First-principles data

- β-Si3N4(0001), surface coverage 6.0 NH2 nm⁻² and 6.0 NH nm⁻², reaction N-SiH2Cl* + N2H4 → N-SiH2(NHNH2)* + HCl (co-reactant's ligand exchange; following N-H* + SiH2Cl2 → N-SiH2Cl* + HCl; the grafted Si is bonded to one NH of the surface), 1.50 nm² supercell: RPBE//r2SCAN+rVV10 (remark: r2SCAN+rVV10 missed its lab check on barriers; other bonds change too) reverse barrier (from the adsorbed products) 0.60 eV, overall barrier (largest rise from any state to a later one, desorption included) 0.72 eV
- gas-phase dissociative ionization e⁻ + SiMe3(OH) → SiMe2(OH) + CH3⁺ + 2 e⁻: PBE0-D3(BJ)//ωB97X-D3(BJ) (remark: not checked against measurements) thermochemical threshold energy at 0 K 13.81 eV